Calculated properties

According to rev-vdW-DF2, TaH₂ adsorbed on (10-11)-oriented ε-TaN terminated by nitrogen atoms has a shortest bond from adsorbate Ta to surface N of 2.01 Å, a shortest bond from adsorbate Ta to surface Ta of 2.77 Å, a shortest bond from adsorbate H to surface Ta of 1.93 Å and a longest Ta-H bond length within the adsorbate of 1.93 Å.